Computed values

According to HSE, V_{O}-N_{O} in A-type lanthanum oxide (in its lowest form at each charge) (remark: the supercell may bias an open shell's anisotropy; its two charges lie on unlike sites or axes; not checked against measurements) has a Fermi level above EV at which the stable charge state changes between +1 and 0, for a hydrostatic volume change of -1.5% of 3.870 eV, a Fermi level above EV at which the stable charge state changes between +1 and 0, for a hydrostatic volume change of +1.5% of 3.819 eV, a defect level E(+1/0) − Ev, (001) biaxial strain of -2% of 4.104 eV, a defect level E(+1/0) − Ev, (001) biaxial strain of +2% of 3.553 eV, a (+1/0) charge transition level above the VBM at -1% strain under uniaxial stress along [100], most favorable defect orientation of 3.843 eV and a (+1/0) charge transition level above the VBM at +1% strain under uniaxial stress along [100], most favorable defect orientation of 3.822 eV.

At the HSE level, B on Si's site next to B on Si's site in 3C-SiC (F-43m) (in its lowest form at each charge) (remark: not checked against measurements) shows a Fermi level above EV at which the stable charge state changes between 0 and -1, for a hydrostatic volume change of -1.5% of 1.031 eV, a Fermi level above EV at which the stable charge state changes between 0 and -1, for a hydrostatic volume change of +1.5% of 1.050 eV, a thermodynamic transition level 0/-1 above the valence band edge for +2% biaxial strain on (001), in the most stable defect orientation of 0.934 eV, a (0/-1) charge transition level above the VBM at -1% strain under uniaxial stress along [110], most favorable defect orientation of 0.977 eV and a (0/-1) charge transition level above the VBM at +1% strain under uniaxial stress along [110], most favorable defect orientation of 1.040 eV.

At the HSE level, O_{N}-F_{O} in disilicon dinitride oxide (Si2N2O) (No. 36) (in its lowest form at each charge) (remark: not checked against measurements) shows a Fermi level above EV at which the stable charge state changes between 0 and -2, for a hydrostatic volume change of -1.5% of 5.386 eV, a Fermi level above EV at which the stable charge state changes between 0 and -2, for a hydrostatic volume change of +1.5% of 5.280 eV, a defect level E(0/-2) − Ev, (001) biaxial strain of -2% of 5.405 eV, a defect level E(0/-2) − Ev, (001) biaxial strain of +2% of 5.278 eV, a thermodynamic transition level ε(0/-2) relative to the valence band maximum, uniaxial stress along [100] giving -1% strain of 5.448 eV and a thermodynamic transition level ε(0/-2) relative to the valence band maximum, uniaxial stress along [100] giving +1% strain of 5.209 eV.

According to HSE, V_{Ga}-Si_{In} in CuAu-type In0.5Ga0.5As (an ordered alloy, in its lowest form at each charge) (remark: it may have changed its form; not checked against measurements) has a Fermi level above EV at which the stable charge state changes between 0 and -1, for a hydrostatic volume change of -1.5% of 0.099 eV and a defect level E(0/-1) − Ev, (001) biaxial strain of -2% of 0.044 eV.

At the HSE level, a Cu_{i} center in c-silicon (in its lowest form at each charge) shows a Fermi level above EV at which the stable charge state changes between +1 and 0, for a hydrostatic volume change of -1.5% of 1.023 eV, a Fermi level above EV at which the stable charge state changes between +1 and 0, for a hydrostatic volume change of +1.5% of 1.050 eV, a defect level E(+1/0) − Ev, (001) biaxial strain of -2% of 0.877 eV, a thermodynamic transition level ε(+1/0) relative to the valence band maximum, uniaxial stress along [110] giving -1% strain of 0.951 eV and a thermodynamic transition level ε(+1/0) relative to the valence band maximum, uniaxial stress along [110] giving +1% strain of 0.992 eV.

At the HSE level, an As_{In} center in zinc blende indium phosphide (in its lowest form at each charge) shows a Fermi level above EV at which the stable charge state changes between +2 and +1, for a hydrostatic volume change of -1.5% of 0.636 eV, a Fermi level above EV at which the stable charge state changes between +2 and +1, for a hydrostatic volume change of +1.5% of 0.611 eV, a defect level E(+2/+1) − Ev, (001) biaxial strain of -2% of 0.560 eV, a defect level E(+2/+1) − Ev, (001) biaxial strain of +2% of 0.479 eV, a thermodynamic transition level ε(+2/+1) relative to the valence band maximum, uniaxial stress along [110] giving -1% strain of 0.572 eV and a thermodynamic transition level ε(+2/+1) relative to the valence band maximum, uniaxial stress along [110] giving +1% strain of 0.583 eV.

According to HSE, interstitial vanadium in zinc blende Si0.5Ge0.5 (No. 216) (an ordered alloy, in its lowest form at each charge) (remark: the spin is unsure; not checked against measurements) has a Fermi level above EV at which the stable charge state changes between +2 and +1, for a hydrostatic volume change of -1.5% of 0.409 eV, a Fermi level above EV at which the stable charge state changes between +2 and +1, for a hydrostatic volume change of +1.5% of 0.423 eV, a thermodynamic transition level +2/+1 above the valence band edge for -2% biaxial strain on (001), in the most stable defect orientation of 0.270 eV, a thermodynamic transition level +2/+1 above the valence band edge for +2% biaxial strain on (001), in the most stable defect orientation of 0.227 eV, a (+2/+1) charge transition level above the VBM at -1% strain under uniaxial stress along [110], most favorable defect orientation of 0.337 eV and a (+2/+1) charge transition level above the VBM at +1% strain under uniaxial stress along [110], most favorable defect orientation of 0.371 eV.

At the HSE level, interstitial H in BN (F-43m) (in its lowest form at each charge) (remark: a charge isn't stable at this strain; not checked against measurements) shows a Fermi level above EV at which the stable charge state changes between +1 and 0, for a hydrostatic volume change of -1.5% of 4.002 eV and a thermodynamic transition level +1/0 above the valence band edge for -2% biaxial strain on (001), in the most stable defect orientation of 4.005 eV.

According to HSE, V_{N}-C_{N} in wurtzite aluminum nitride (in its lowest form at each charge) (remark: its two charges lie on unlike sites or axes; not checked against measurements) has a Fermi level above EV at which the stable charge state changes between +2 and +1, for a hydrostatic volume change of -1.5% of 1.264 eV, a Fermi level above EV at which the stable charge state changes between +2 and +1, for a hydrostatic volume change of +1.5% of 1.480 eV, a defect level E(+2/+1) − Ev, (001) biaxial strain of -2% of 1.328 eV, a defect level E(+2/+1) − Ev, (001) biaxial strain of +2% of 1.400 eV, a (+2/+1) charge transition level above the VBM at -1% strain under uniaxial stress along [100], most favorable defect orientation of 1.375 eV and a (+2/+1) charge transition level above the VBM at +1% strain under uniaxial stress along [100], most favorable defect orientation of 1.381 eV.

At the HSE level, O_{i}-Al_{Ga} in monoclinic gallium oxide (in its lowest form at each charge) (remark: the supercell may bias an open shell's anisotropy; not checked against measurements) shows a Fermi level above EV at which the stable charge state changes between +1 and 0, for a hydrostatic volume change of -1.5% of 1.453 eV, a Fermi level above EV at which the stable charge state changes between +1 and 0, for a hydrostatic volume change of +1.5% of 1.494 eV, a defect level E(+1/0) − Ev, (001) biaxial strain of -2% of 1.455 eV, a defect level E(+1/0) − Ev, (001) biaxial strain of +2% of 1.368 eV, a thermodynamic transition level ε(+1/0) relative to the valence band maximum, uniaxial stress along [100] giving -1% strain of 1.453 eV and a thermodynamic transition level ε(+1/0) relative to the valence band maximum, uniaxial stress along [100] giving +1% strain of 1.489 eV.

According to HSE, H_{i}-Si_{Al} in corundum (alumina) (in its lowest form at each charge) (remark: the pair may not be bound; not checked against measurements) has a Fermi level above EV at which the stable charge state changes between +2 and 0, for a hydrostatic volume change of -1.5% of 5.108 eV, a Fermi level above EV at which the stable charge state changes between +2 and 0, for a hydrostatic volume change of +1.5% of 4.988 eV, a defect level E(+2/0) − Ev, (001) biaxial strain of -2% of 5.283 eV, a defect level E(+2/0) − Ev, (001) biaxial strain of +2% of 4.625 eV, a (+2/0) charge transition level above the VBM at -1% strain under uniaxial stress along [100], most favorable defect orientation of 5.065 eV and a (+2/0) charge transition level above the VBM at +1% strain under uniaxial stress along [100], most favorable defect orientation of 4.934 eV.

At the HSE level, H_{i}-N_{O} in ferroelectric orthorhombic hafnium oxide (in its lowest form at each charge) (remark: not checked against measurements) shows a Fermi level above EV at which the stable charge state changes between +2 and 0, for a hydrostatic volume change of -1.5% of 1.494 eV, a Fermi level above EV at which the stable charge state changes between +2 and 0, for a hydrostatic volume change of +1.5% of 1.584 eV, a defect level E(+2/0) − Ev, (001) biaxial strain of -2% of 1.468 eV, a defect level E(+2/0) − Ev, (001) biaxial strain of +2% of 1.604 eV, a thermodynamic transition level ε(+2/0) relative to the valence band maximum, uniaxial stress along [100] giving -1% strain of 1.531 eV and a thermodynamic transition level ε(+2/0) relative to the valence band maximum, uniaxial stress along [100] giving +1% strain of 1.545 eV.

At the HSE level, Ga on Si's site in alpha-quartz SiO2 (P3221) (in its lowest form at each charge) (remark: the supercell may bias an open shell's anisotropy; not checked against measurements) shows a Fermi level above EV at which the stable charge state changes between 0 and -1, for a hydrostatic volume change of -1.5% of 1.383 eV, a Fermi level above EV at which the stable charge state changes between 0 and -1, for a hydrostatic volume change of +1.5% of 1.380 eV, a defect level E(0/-1) − Ev, (001) biaxial strain of -2% of 1.380 eV, a defect level E(0/-1) − Ev, (001) biaxial strain of +2% of 1.373 eV, a (0/-1) charge transition level above the VBM at -1% strain under uniaxial stress along [100], most favorable defect orientation of 1.381 eV and a (0/-1) charge transition level above the VBM at +1% strain under uniaxial stress along [100], most favorable defect orientation of 1.372 eV.

According to HSE, a V_{O} center in rutile tin dioxide (in its lowest form at each charge) (remark: the supercell may bias an open shell's anisotropy; not checked against measurements) has a Fermi level above EV at which the stable charge state changes between +1 and 0, for a hydrostatic volume change of -1.5% of 2.446 eV, a Fermi level above EV at which the stable charge state changes between +1 and 0, for a hydrostatic volume change of +1.5% of 2.476 eV, a defect level E(+1/0) − Ev, (001) biaxial strain of +2% of 2.389 eV, a thermodynamic transition level ε(+1/0) relative to the valence band maximum, uniaxial stress along [100] giving -1% strain of 2.472 eV and a thermodynamic transition level ε(+1/0) relative to the valence band maximum, uniaxial stress along [100] giving +1% strain of 2.466 eV.

At the HSE level, Al on Hf's site next to C on O's site in HfZrO4 (Pc) (an ordered alloy, in its lowest form at each charge) (remark: the pair may not be bound; the supercell may bias an open shell's anisotropy; its two charges lie on unlike sites or axes; not checked against measurements) shows a Fermi level above EV at which the stable charge state changes between 0 and -3, for a hydrostatic volume change of -1.5% of 3.606 eV, a Fermi level above EV at which the stable charge state changes between 0 and -3, for a hydrostatic volume change of +1.5% of 3.567 eV, a defect level E(0/-3) − Ev, (001) biaxial strain of -2% of 3.630 eV, a thermodynamic transition level ε(0/-3) relative to the valence band maximum, uniaxial stress along [100] giving -1% strain of 3.581 eV and a thermodynamic transition level ε(0/-3) relative to the valence band maximum, uniaxial stress along [100] giving +1% strain of 3.584 eV.

At the HSE level, Na on Ca's site in CaF2 (Fm-3m) (in its lowest form at each charge) (remark: the supercell may bias an open shell's anisotropy; not checked against measurements) shows a Fermi level above EV at which the stable charge state changes between +1 and 0, for a hydrostatic volume change of -1.5% of 0.705 eV, a Fermi level above EV at which the stable charge state changes between +1 and 0, for a hydrostatic volume change of +1.5% of 0.744 eV, a thermodynamic transition level +1/0 above the valence band edge for -2% biaxial strain on (001), in the most stable defect orientation of 0.679 eV, a thermodynamic transition level +1/0 above the valence band edge for +2% biaxial strain on (001), in the most stable defect orientation of 0.626 eV, a (+1/0) charge transition level above the VBM at -1% strain under uniaxial stress along [110], most favorable defect orientation of 0.719 eV and a (+1/0) charge transition level above the VBM at +1% strain under uniaxial stress along [110], most favorable defect orientation of 0.710 eV.